First-principles data

| Formula | Space group | Theory | Result |
|---|---|---|---|
| titanium tantalum boride (TiTaB2) | Amm2, No. 38 | r²SCAN | interband ε2 at 3 eV 15; interband ε2 at 5 eV 11 |
| La-Cu-Zn compound LaCu2Zn5 | Immm, No. 71 | r²SCAN | interband ε2 at 0.5 eV 92; interband ε2 at 0.75 eV 62; interband ε2 at 1 eV 50; interband ε2 at 1.25 eV 33; interband ε2 at 1.5 eV 26; interband ε2 at 2 eV 15 |
| Ta-Co compound TaCo | P6_3/mmc, No. 194 | r²SCAN | interband ε2 at 3 eV 21; interband ε2 at 5 eV 13 |
| CdCu2GeTe2Se2 | Fmm2, No. 42 | r2SCAN+rVV10 | interband ε2 at 0.5 eV 3.1; interband ε2 at 0.75 eV 3.7; interband ε2 at 1 eV 5.2; interband ε2 at 1.25 eV 6.7; interband ε2 at 1.5 eV 9.5; interband ε2 at 2 eV 4.5 |
| Ni-Pd-Zn compound Ni2PdZn8 | Cmmm, No. 65 | r²SCAN | interband ε2 at 0.5 eV 73; interband ε2 at 0.75 eV 42; interband ε2 at 1 eV 26; interband ε2 at 1.25 eV 19; interband ε2 at 1.5 eV 15; interband ε2 at 2 eV 11 |
| gold gallium chloride (AuGaCl5) | C2/c, No. 15 | r2SCAN+rVV10 | interband ε2 at 0.5 eV 0.17; interband ε2 at 0.75 eV 0.04; interband ε2 at 1 eV 0.02; interband ε2 at 1.25 eV 0.02; interband ε2 at 1.5 eV 0.20; interband ε2 at 2 eV 0.41 |
| Ca-Cu-Ga compound Ca3Cu3Ga8 | C2/m, No. 12 | r²SCAN | interband ε2 at 3 eV 12; interband ε2 at 5 eV 6.0 |
| CaMgZn | P4/nmm | r²SCAN | interband ε2 at 3 eV 5.0; interband ε2 at 5 eV 3.2 |